Mg2SnGeN4 in Pmn21; a calculation of effective masses (r²SCAN on HSE06's structure, without spin-orbit coupling); distance from the electrons' edge to the other spin's: 0.00 eV; electrons' distance to the next band at their edge: 2.04 eV; holes' least distance to the next band, among the states near their edge: 0.02 eV; hole mass in the lightest direction: 0.70 mₑ; hole mass in the heaviest direction: 16.07 mₑ; distance from the holes' edge to the other spin's: 0.00 eV
Cd₃BeS₄ in I-42m, No. 121; HSE; complexity factor of the holes in HSE06: 1.1; hole mass in HSE06, in the lightest direction: 0.95 mₑ; hole mass in HSE06, in the heaviest direction: 0.99 mₑ; least vertical distance from the holes' band to the next, near its edge, in HSE06: 0.04 eV; assured complexity factor of the holes in HSE06: 1.1; assured density-of-states mass of the holes in HSE06: 1.02 mₑ
Sr₂(O₂)F₂ in C2/m, No. 12, start: r²SCAN; GW (G₀W₀@r²SCAN); calculated band gap: 6.58 eV
Nd₃Rh₇Sb₄ in C2/m, No. 12; r²SCAN; volume: 19.8 Å³/atom
SrYBiSe₄ in P2/m, No. 10; HSE; calculated least direct gap: 2.08 eV; calculated band gap with spin-orbit coupling: 1.80 eV
YPtCu in Imm2, No. 44; r²SCAN+rVV10; density: 10.40 g/cm³; energy above competing phases: 77 meV/atom; cohesive energy: 5.65 eV/atom; states at Fermi level: 0.45 per eV per atom
YCoSi in P4/nmm, No. 129; r²SCAN; energy of formation: -0.71 eV/atom
BaZnIn3 in I4mm; r²SCAN; energy of formation: -0.48 eV/atom
orthorhombic BiSbSe3 in Pnma; r²SCAN; electronic permittivity by r2SCAN: 14.95
DyCr₄Al₈ in I4/mmm, No. 139; r²SCAN+rVV10; energy of formation: -0.30 eV/atom
NbCoGe in Pnma, No. 62; GGA-PBEsol; calculated band gap: 0.00 eV
NiAs-type PtSn in P63/mmc; r²SCAN; calculated band gap: 0.00 eV; vs experiment: band gap = 0 eV (B8_1, a metal, no gap)
Nb₁₄S₅ (1 0 3) in Pnma, No. 62; GGA-PBEsol; work function: 3.88 eV
Ag₁₆CdGa₈Al₇Te₃₂ in I-4, No. 82; r²SCAN+rVV10; density: 5.69 g/cm³; energy above competing phases: 7 meV/atom; cohesive energy: 3.17 eV/atom; states at Fermi level: 0.18 per eV per atom
Cu₂MgGeTe₄ in I-42m, No. 121; r²SCAN; density: 5.36 g/cm³; energy above competing phases: 28 meV/atom; cohesive energy: 3.14 eV/atom
Sc₅Pb₃ (10-12) in P6₃/mcm, No. 193; r²SCAN; work function: 3.81 eV
ErWN₂ in Pnma, No. 62; HSE (remark: 4f levels left out); calculated band gap: 0.00 eV
NiGe₈As₇Te₂₀ in Cm, No. 8; r²SCAN+rVV10; bulk modulus: 35 GPa
Sc₃Ge₂ (2 0 1) in P4/mbm, No. 127; r²SCAN; surface energy: 1.40 J/m2
PdCuZn₃ (0 1 3) in Pnma, No. 62; r²SCAN; work function: 4.54 eV
Cu₃PSe₄ (1 0 2) in I-42m, No. 121, slab: large; r²SCAN; adsorption energy of H by r2SCAN: -0.424 eV
KMg₅Pt₂ (0 1 1) in Immm, No. 71; r²SCAN+rVV10; work function: 2.70 eV
LaTa₂N₄ in Pnma, No. 62, neutral N vacancy defect; r²SCAN; change of the net moment by a vacancy: 0.00 μB
Nowotny–Juza LiZnP; derived from r²SCAN, and from the RPA on the lowest face (on RPBE's orbitals, with r²SCAN's relaxation); Griffith toughness by the RPA: 0.448 MPa √m